Calculations on GeSiO4 (F-43m) (at 1.5 GPa) with PBEsol (remark: without LO-TO splitting) yield a highest-frequency Γ mode without LO–TO splitting of 1162 cm-1. With BLYP, we obtain for orthorhombic CoNiSi2 (Pmn21) a formation energy from the elements of -0.3 eV per atom.